First-principles data

In2O3:Br (Ia-3, [Br] = 4.8×10²⁰ cm⁻³, 1.04% of O sites), periodic array of neutral dopants, at the undoped r2SCAN lattice, no spin-orbit coupling; TASK on r²SCAN geometries (remark: not checked against measurements); calculated band gap of the undoped host 2.666 eV
AlSb (space group F-43m) doped with 5.4×10²⁰ cm⁻³ Si occupying 3.12% of the Al sublattice, periodic array of neutral dopants, at the undoped r2SCAN+rVV10 lattice, no spin-orbit coupling; LAK on r²SCAN geometries (remark: not checked against measurements); calculated band gap of the undoped host 1.645 eV